NbSi (space group Pm-3m)
functional: HSE06
remark: doubtful: it includes the strain energy of another functional's geometry
ΔE relative to Cmcm: 481.6 meV per atom

MgSO4 (space group F-43m, No. 216)
functional: r²SCAN
ΔE relative to Cmcm: 71.69 meV per atom